Calculated properties

According to r²SCAN, PbS4Sr3 (space group Pm-3m) has a theoretical density of 4.54 g/cc, an energy relative to the most stable decomposition products of -3 meV/atom and a cohesive energy E_c of 4.53 eV/atom.
At the r2SCAN, of the electrons alone, at long wavelengths level, Na4HgAs2 (space group R-3m) shows an optical birefringence of 0.687 and a refractive index n of 2.417.
According to r²SCAN, Mo3AlSi5 (space group C2) has an E_f of -0.46 eV/atom.
At the r²SCAN level, sodium peroxide (space group C2/m) shows a magnetization M of 0.00 μB per atom.
At the r2SCAN+rVV10, for the best-conducting or the mean polarisation level, CdN5Si2Ti2 (space group R-3m) shows an energy of the lowest-lying plasmon mode for the most conducting or the mean polarization of 15.02 eV.
According to Boltzmann equation in PET-OMat, on a structure that the potential relaxed and DFT didn't, MoFeGe (space group F-43m) (temperature: 300) has an average κ_L at room temperature (MLIP, BTE) of 28.61 W/(m·K), a largest eigenvalue of the κ_l tensor at room temperature (MLIP + BTE) of 28.61 W/(m·K), a LTC in the most thermally resistive direction at room temperature from the phonon Boltzmann equation with MLIP force constants of 28.61 W/(m·K), a ratio of largest to smallest principal lattice thermal conductivity at room temperature from the phonon Boltzmann equation with a machine-learnt potential of 1.00, an average isotopically pure lattice thermal conductivity at room temperature (BTE, machine-learning potential) of 32.82 W/(m·K) and an avg. phonon linewidth/frequency (300 K, BTE, ML potential) of 0.5 %.
According to DD-r2SCANH, BK2NaP2 (space group P4/mbm) has a bandgap difference (lowest direct − fundamental, DD-r2SCANH) of 0.11 eV.
According to rev-vdW-DF2, IO2Ta (space group Cmcm) has a magnetization M of 0.00 μB per atom.
According to r2SCAN+rVV10, AgInS4Sn2 (space group C2/m) has an E_f of -0.49 eV/atom.
At the an optimally tuned hybrid (PBE-based) level, Cs3Na2TaO5 (space group C2/c) shows a tuned short-range Hartree–Fock exchange fraction of 25.1 % and a quadratic spread of the Wannier function used to tune the functional of 3.60 Å².
At the r2SCAN+rVV10 level, GePPd2Sr2 (space group P-6m2) shows an E_f of -0.91 eV/atom.
According to a calculation of effective masses (r2SCAN on HSE06's structure, without spin-orbit coupling), KLuSe2 (space group R-3m) has an avg. m_h* of 0.68 m₀, an electron effective mass for density of states calculations of 1.41 m₀, an effective electron mass m_n* in the direction of lowest mass of 0.45 m₀, a heaviest principal electron mass of 0.77 m₀, an energy separation to the next conduction band at the CBM of 2.32 eV and a m*_DOS,h of 1.41 m₀.